Crystal  Functional  Remark  W-N distance in the transition state (breaking bond) [Å]  N-H distance in the transition state (forming bond) [Å]  Magnitude of the transition state's imaginary frequency (rigid slab) [cm-1]  Net Bader charge on the adsorbate in the transition state [e]  Zero-point correction to the forward barrier [eV]
reaction W(N(CH3)2)* + H* → W* + HN(CH3)2* on W(110)  rev-vdW-DF2  the saddle is only one stage's, and another may be higher; DFT didn't follow the whole path  2.80  1.04  159  -0.11  0.13